Simulation summary

Formula	Space group	Case	Method	Result
V2WSi5Ge	#5	-	HSE	density of states N(E) averaged over approximately EF ± 0.4 eV 0.266 states/eV per atom; enthalpy of mixing ΔH_mix from the C222 end members V2WSi6 and V2WGe6 18.52 meV atom⁻¹
ordered Ta0.5Nb0.5C	#157	neutral Nb self-interstitial, 36-atom cell	r2SCAN+SOC	density of states N(E) averaged over approximately EF ± 0.4 eV 0.454 states/eV per atom
InAg8Te6	#1	far pair	LDA	density of states N(E) averaged over approximately EF ± 0.4 eV 0.348 states/eV per atom
La2Pd3Ga4Sn	P-4m2	-	HSE	density of states N(E) averaged over approximately EF ± 0.4 eV 0.441 states/eV per atom
Ti6Ir7Al16	Fm-3m	neutral Ir vacancy (site 1 of 2), 29-atom cell	GGA-PBEsol	density of states N(E) averaged over approximately EF ± 0.4 eV 0.481 states/eV per atom
Ti3TaC2	#194	neutral antisite Ta on the Ti sublattice (6-fold site), 48-atom cell	HISS	density of states N(E) averaged over approximately EF ± 0.4 eV 0.442 states/eV per atom
Co2AuS4	#141	-	HSE12s+SOC	density of states N(E) averaged over approximately EF ± 0.4 eV 0.291 states/eV per atom
ordered TaWS3.5Te0.5	#1	Sc incorporated on the Ta sublattice (4-fold site), 1 in 4	LDA	density of states N(E) averaged over approximately EF ± 0.4 eV 0.466 states/eV per atom
ordered PbSi3.5Ge0.5	#8	-	r²SCAN	density of states N(E) averaged over approximately EF ± 0.4 eV 0.098 states/eV per atom; enthalpy of mixing ΔH_mix from the Imm2 end members PbSi4 and PbGe4 -5.040 meV atom⁻¹
La2Ag3CuAl4	#115	-	MS-B86bl	density of states N(E) averaged over approximately EF ± 0.4 eV 0.626 states/eV per atom
ordered BaIn2.5Ga1.5	#115	neutral Ga self-interstitial, 30-atom cell	WC	density of states N(E) averaged over approximately EF ± 0.4 eV 0.342 states/eV per atom
Ba3Ag8	#71	-	BEEF-vdW	density of states N(E) averaged over approximately EF ± 0.4 eV 0.387 states/eV per atom